formula; system; theory; remark; molecular adsorption energy (negative if bound) [eV]
OH-terminated monoclinic HfO2(-111) (2.3 terminal and 2.3 bridging OH nm⁻²); tetrakis(ethylmethylamido)hafnium adsorbed, 1.31 nm² cell; ωB97M-V//r2SCAN+rVV10; not checked against measurements; -2.77